r2SCAN gives the (11-2) Zr6Sb2N surface (space group C2/m) an E_surf of 1.58 J/m^2.

r2SCAN+rVV10 gives the (010) face of indium gallium telluride (InGaTe3) (space group Cc) an E_surf of 0.41 J/m^2.

r2SCAN+rVV10 gives the (100) face of zinc indium aluminum sulfide (ZnInAlS4) (space group I-4) an E_surf of 0.74 J/m^2.

RPBE gives the (010) face of copper tin arsenide (CuSn2As3) (space group Cc) an E_surf of 0.41 J/m^2.

r2SCAN+rVV10 gives the (001) YTaGeH surface (space group P4/nmm) an E_surf of 1.62 J/m^2.

r2SCAN gives the (010) face of lutetium yttrium silver selenide (LuY15Ag16Se32) (space group P1) an E_surf of 0.53 J/m^2.

r2SCAN predicts that the (110) face of vanadium gallium oxide (V3GaO) (space group Cmcm) has an E_surf of 1.84 J/m^2.

r2SCAN gives the (01-15) face of zinc aluminum oxide (Zn2Al2O5) (space group R3m) an E_surf of 1.28 J/m^2.

r2SCAN gives the (221) β-MgPd3 surface an E_surf of 1.53 J/m^2.

r2SCAN+U predicts that the (011) face of calcium vanadium oxide (CaV3O8) (space group P21/m) has an E_surf of 0.57 J/m^2.

Experimentally, InP (F-43m) has a surface energy of 0.86 J/m² ((110) face, fracture surface energy). r2SCAN predicts that the (311) rock-salt indium phosphide surface (remark: perhaps lowered by a distortion) has an E_surf of 0.51 J/m^2.

r2SCAN gives the (130) face of hafnium copper oxide (Hf3CuO) (space group Cmcm) an E_surf of 1.79 J/m^2.

r2SCAN predicts that the (110) face of lanthanum platinum oxide (La2Pt2O7) (space group Fd-3m) (remark: may be polar) has an E_surf of 1.43 J/m^2.

r2SCAN gives the (0001) face of barium aluminum titanium oxide (BaAl2Ti2O8) (space group P-3) an E_surf of 0.60 J/m^2.

r2SCAN+rVV10 gives the (101) face of potassium thorium oxide (K2ThO3) (space group C2/c) an E_surf of 0.67 J/m^2.

r2SCAN+rVV10 gives the (011) face of rubidium silver niobium sulfide (Rb2AgNbS4) (space group Fddd) an E_surf of 0.23 J/m^2.

r2SCAN predicts that the (104) face of strontium zinc silicide (Sr2Zn5Si3) (space group P4mm) has an E_surf of 0.99 J/m^2.

r2SCAN predicts that the (011) face of Mn-Fe compound Mn6Fe7 (space group P-1) has an E_surf of 2.12 J/m^2.

PBEsol gives the (011) face of lanthanum platinum boride (La2Pt4B) (space group P21/m) an E_surf of 1.32 J/m^2.

r2SCAN predicts that the (301) face of Li-Sr compound LiSr8 (space group I4/mmm) has an E_surf of 0.37 J/m^2.

r2SCAN gives the (10-13) Sr2Ca4N3Cl3 surface (space group P-3m1) an E_surf of 0.59 J/m^2.

r2SCAN+rVV10 gives the (010) surface of CdGeN2 (space group Pna21) an E_surf of 1.85 J/m^2.

r2SCAN+rVV10 predicts that the (100) surface of GaBi2Te (space group P4/mmm) has an E_surf of 0.29 J/m^2.

r2SCAN gives the (100) surface of Ag2ZnSiO4 (space group I-4) an E_surf of 0.91 J/m^2.

r2SCAN predicts that the (101) surface of Fe3Co (space group P4/mmm) has an E_surf of 2.82 J/m^2.

r2SCAN predicts that the (0001) face of Li-Y-Ni compound Li3YNi8 (space group R3m) has an E_surf of 1.55 J/m^2.

r2SCAN gives the (11-24) face of calcium zinc germanide (CaZnGe) (space group P63/mmc) an E_surf of 0.97 J/m^2.

r2SCAN+rVV10 predicts that the (101) face of lanthanum platinum arsenide (LaPt3As) (space group P4/nmm) has an E_surf of 1.38 J/m^2.

r2SCAN predicts that the (100) face of iron gallium silicide (Fe3Ga3Si2) (space group P-1) has an E_surf of 1.27 J/m^2.

r2SCAN predicts that the (010) face of manganese tin oxide (MnSn7O16) (space group Immm) has an E_surf of 1.22 J/m^2.

PBEsol gives the (110) face of lanthanum platinum germanide (LaPtGe) (space group I41md) an E_surf of 1.11 J/m^2.

r2SCAN gives the (112) thallium(III) fluoride surface (space group Immm) an E_surf of 0.34 J/m^2.